According to MACE-MPA-0 (machine-learned potential), ZnCdMnNbO₆ [P1, No. 1] has a polycrystalline shear modulus in the Voigt-Reuss-Hill approximation of 55.42 GPa, an aggregate Young's modulus Y (VRH) of 145.7 GPa, a highest zone-center phonon frequency of the computed cell of 720.4 cm^-1, a ΔH_mix relative to Zn₂MnNbO₆ (P1) and Cd₂MnNbO₆ (P1) of 5.958 meV/atom, a Poisson's ratio (Voigt–Reuss–Hill average) of 0.315 and a polycrystalline longitudinal sound velocity of 5.915 km s⁻¹.
According to PET-OMat-S (machine-learned potential), Hg₄S₂SeTe [Amm2, No. 38] has a polycrystalline shear modulus in the Voigt-Reuss-Hill approximation of 13.29 GPa, an aggregate Young's modulus Y (VRH) of 36.08 GPa, a highest zone-center phonon frequency of the computed cell of 225.4 cm^-1, a Poisson's ratio (Voigt–Reuss–Hill average) of 0.357, a polycrystalline longitudinal sound velocity of 2.853 km s⁻¹ and a transverse acoustic velocity v_T in polycrystalline form of 1.346 km s⁻¹.
According to MACE-MPA-0 (machine-learned potential), CrMoPt₆ [P6̄m2, No. 187] has a polycrystalline shear modulus in the Voigt-Reuss-Hill approximation of 91.55 GPa, an aggregate Young's modulus Y (VRH) of 243.6 GPa, a highest zone-center phonon frequency of the computed cell of 179.3 cm^-1, a ΔH_mix relative to MoPt₃ (P63/mmc) and CrPt₃ (P63/mmc) of 13.58 meV/atom, a Poisson's ratio (Voigt–Reuss–Hill average) of 0.331 and a polycrystalline longitudinal sound velocity of 4.473 km s⁻¹.
At the LDA level, RbCdSbCl6 [P312] (remark: doubtful: it relaxed to a cell whose proportions differ from the given one's by over 8%) shows a polycrystalline shear modulus in the Voigt-Reuss-Hill approximation of 4.69 GPa, an aggregate Young's modulus Y (VRH) of 13.41 GPa, a C11 of 45.37 GPa, a C12 of 34.04 GPa, a C13 of 24.33 GPa and a C33 of 34.80 GPa.
At the PBEsol level, ScInAl₂N₄ [C2/m, No. 12] shows a polycrystalline shear modulus in the Voigt-Reuss-Hill approximation of 145.0 GPa, an aggregate Young's modulus Y (VRH) of 357.4 GPa, a Poisson's ratio (Voigt–Reuss–Hill average) of 0.233, a polycrystalline longitudinal sound velocity of 8.649 km s⁻¹ and a transverse acoustic velocity v_T in polycrystalline form of 5.105 km s⁻¹.
According to PET-OMat-S (machine-learned potential), Ru12AlGa2 [I4/m] has a polycrystalline shear modulus in the Voigt-Reuss-Hill approximation of 90.11 GPa, an aggregate Young's modulus Y (VRH) of 241.0 GPa, a C11 of 347.2 GPa, a C12 of 194.3 GPa, a C13 of 195.7 GPa and a C33 of 351.4 GPa.
According to MACE-MPA-0 (machine-learned potential), Fe₂SiGe [P4/mmm, No. 123] has a polycrystalline shear modulus in the Voigt-Reuss-Hill approximation of 111.2 GPa, an aggregate Young's modulus Y (VRH) of 294.0 GPa, a ΔH_mix relative to FeSi (Pm3̄m) and FeGe (Pm3̄m) of 35.54 meV/atom, a Poisson's ratio (Voigt–Reuss–Hill average) of 0.322, a polycrystalline longitudinal sound velocity of 7.247 km s⁻¹ and a transverse acoustic velocity v_T in polycrystalline form of 3.713 km s⁻¹.
According to SevenNet-l3i5 (machine-learned potential), Rh₃Ni₄ [I4/mmm, No. 139] has a polycrystalline shear modulus in the Voigt-Reuss-Hill approximation of 82.32 GPa, an aggregate Young's modulus Y (VRH) of 221.9 GPa, a C11 of 377.3 GPa, a C12 of 137.3 GPa, a C13 of 221.3 GPa and a C33 of 276.1 GPa.
At the PET-OMat-S (machine-learned potential) level, SrCaMo₂O₈ [I4̄, No. 82] shows a polycrystalline shear modulus in the Voigt-Reuss-Hill approximation of 30.61 GPa, an aggregate Young's modulus Y (VRH) of 79.79 GPa, a highest zone-center phonon frequency of the computed cell of 817.3 cm^-1, a ΔH_mix relative to SrMoO₄ (I41/a) and CaMoO₄ (I41/a) of 7.150 meV/atom, a Poisson's ratio (Voigt–Reuss–Hill average) of 0.303 and a polycrystalline longitudinal sound velocity of 5.003 km s⁻¹.
According to HSE06, Li3TaNb2Co3Al3 [Imm2] has a polycrystalline shear modulus in the Voigt-Reuss-Hill approximation of 110.0 GPa, an aggregate Young's modulus Y (VRH) of 270.0 GPa, a ΔH_mix relative to LiTaCoAl (F4̄3m) and LiNbCoAl (F4̄3m) of -0.288 meV/atom, a Poisson's ratio (Voigt–Reuss–Hill average) of 0.227, a polycrystalline longitudinal sound velocity of 6.664 km s⁻¹ and a transverse acoustic velocity v_T in polycrystalline form of 3.960 km s⁻¹.
According to PBEsol, CdPbP₂ [I4̄2d, No. 122] has a polycrystalline shear modulus in the Voigt-Reuss-Hill approximation of 25.04 GPa, an aggregate Young's modulus Y (VRH) of 65.53 GPa, a C11 of 77.40 GPa, a C12 of 47.01 GPa, a C13 of 46.42 GPa and a C33 of 78.42 GPa.
At the PET-MAD-S 1.6+D3(BJ) (machine-learned potential) level, Cu₂Al₂TeSeS₂ [P1, No. 1] shows a polycrystalline shear modulus in the Voigt-Reuss-Hill approximation of 30.16 GPa, an aggregate Young's modulus Y (VRH) of 79.40 GPa, a highest zone-center phonon frequency of the computed cell of 428.0 cm^-1, a ΔH_mix relative to CuAlSeS (P4̄) and CuAlTeS (P4̄) of 5.409 meV/atom, a Poisson's ratio (Voigt–Reuss–Hill average) of 0.316 and a polycrystalline longitudinal sound velocity of 4.992 km s⁻¹.
According to r2SCAN, Tl2LiMnH6 [P-3m1] has a polycrystalline shear modulus in the Voigt-Reuss-Hill approximation of 7.79 GPa, an aggregate Young's modulus Y (VRH) of 20.71 GPa, a C11 of 30.07 GPa, a C12 of 15.07 GPa, a C13 of 8.09 GPa and a C33 of 64.29 GPa.
According to r2SCAN, YAsS [Pnma, No. 62] has a polycrystalline shear modulus in the Voigt-Reuss-Hill approximation of 59.79 GPa, an aggregate Young's modulus Y (VRH) of 146.2 GPa, a Poisson's ratio (Voigt–Reuss–Hill average) of 0.223, a polycrystalline longitudinal sound velocity of 5.681 km s⁻¹, a transverse acoustic velocity v_T in polycrystalline form of 3.394 km s⁻¹ and a Θ_D (elastic) of 406.0 K.
According to PBEsol, Ni₅Ga₂Sb [I4/mmm, No. 139] has a polycrystalline shear modulus in the Voigt-Reuss-Hill approximation of 65.04 GPa, an aggregate Young's modulus Y (VRH) of 174.4 GPa, a C11 of 261.8 GPa, a C12 of 122.7 GPa, a C13 of 160.3 GPa and a C33 of 230.8 GPa.
According to MACE-MPA-0+D3(BJ) (machine-learned potential), KAg₃ZrSeS₃ [R3m, No. 160] has a polycrystalline shear modulus in the Voigt-Reuss-Hill approximation of 8.94 GPa, an aggregate Young's modulus Y (VRH) of 24.44 GPa, a highest zone-center phonon frequency of the computed cell of 370.7 cm^-1, a Poisson's ratio (Voigt–Reuss–Hill average) of 0.367, a polycrystalline longitudinal sound velocity of 3.084 km s⁻¹ and a transverse acoustic velocity v_T in polycrystalline form of 1.415 km s⁻¹.